Simulation summary

Compound	Symmetry	Theory	Mean Bader effective charge QB of Ba [e]	Mean Bader effective charge QB of Pd [e]	Mean Bader effective charge QB of P [e]
Ba₆PPd	C2/m, No. 12	r2SCAN+rVV10	0.62	-1.78	-1.95